compound, system, functional, remark, E_abs(P) vs. PH3(g) − 3/2 H2(g) (exothermic if < 0) [eV], energy with respect to surface-adsorbed P [eV]
subsurface P_i beneath Si/Ti-terminated TiSi(210), "axes b < c < a, 1.0 P atoms/nm², most stable site up to 2.15 Å deep", r²SCAN+rVV10 on rescaled rev-vdW-DF2 geometries, "the same calculation in rev-vdW-DF2 missed its lab check on pure metals; metastable, as a structure with a displaced host atom lies over 1 eV lower", 1.91, 2.90